First-principles data

- cyclo[CH(O)CHCHCHCH] adsorbed on Ir(100): RPBE//rev-vdW-DF2 (remark: the same calculation in rev-vdW-DF2 missed its lab check) formation energy (against H2O(g), CH4(g) and H2(g)) 6.28 eV
- C interstitial defect in the vicinity of the nitrided SiO2/4H-SiC{0001} polar-face interface, 0.6 Å into the amorphous SiO2 from interface 2, the C face, (000-1), of 4H-SiC against nitrided SiO2, bonded to 1 C + 1 O at charge +2, bonded to 1 C + 1 O + 1 Si at charge -2, Fermi level at the VBM of 4H-SiC, against graphite: r2SCAN (remark: one site in one model; includes a wider rearrangement of the stack; the defect moves or rebonds away from this site; not checked against measurements) formation energy (charge -1) 4.85 eV, formation energy (charge -2) 8.49 eV
- CH2CH2OH adsorbed on CH3-precovered Ru(0001) with 5.9 CH3 per nm², surface cell area 1.02 nm²: r2SCAN+rVV10//rev-vdW-DF2 (remark: the same calculation in rev-vdW-DF2 missed its lab check on clean surfaces) formation energy (against CH4(g), H2O(g) and H2(g)) 1.60 eV, change in adsorption energy from the clean surface (positive if weaker) 0.43 eV
- BH2 on Rh(111) with 2.5 Me-amd nm⁻² preadsorbed, 1.57 nm² cell, Me-amd: N,N'-dimethylacetamidinate: RPBE//rev-vdW-DF2 (remark: the same calculation in rev-vdW-DF2 missed its lab check on clean surfaces) formation energy (against BH3(g) and H2(g)) -1.71 eV
- RuF2 adsorbed on Al/Ru-terminated RuAl(110): optB88-vdW//rev-vdW-DF2 (remark: the same calculation in rev-vdW-DF2 missed its lab check) formation energy (against Ru(s), HF(g) and H2(g)) -0.58 eV
- Al(CH3)2 on Al/Ni-terminated NiAl(110) with 2.4 dmap nm⁻² preadsorbed, 1.64 nm² cell, dmap: 1-dimethylamino-2-propoxide: optB88-vdW//rev-vdW-DF2 (remark: the same calculation in rev-vdW-DF2 missed its lab check on clean surfaces; the layer rearranges into a higher form than its reference, and a lower one may exist; the layer has a lower arrangement that the search missed) formation energy (against Al(s), CH4(g) and H2(g)) 0.14 eV